DFT results

TaNb5Co7 (R3m) | PET-OMat-S (machine-learned potential) | arithmetic mean of the Voigt and Reuss shear moduli 89.59 GPa | aggregate Young's modulus Y (VRH) 233.1 GPa | C$_{11}$ 331.9 GPa | C$_{12}$ 132.4 GPa | C$_{13}$ 121.8 GPa | C$_{33}$ 338.5 GPa